Q: What does r2SCAN give for arsenic substituting for germanium in tetragonal Fe4IrCoGe2 (space group P-4m2) (1 in 8)?
A: The a is 4.074 Å, the lattice parameter c is 5.893 Å, the doped-site bond distance d_avg, averaged over the 14 nearest neighbours is 2.682 Å and the ΔV_atom/V_atom is 0.042 %.